orthorhombic Si2CGe (Pmn21), ε_[010] = -1.2%, uniaxial
functional: rev-vdW-DF2
DOS near EF (about ±0.2 eV): 0.173 states/eV per atom

orthorhombic TaAl (Cmmm)
functional: r2SCAN meta-GGA
volume per atom: 16.5 A^3/atom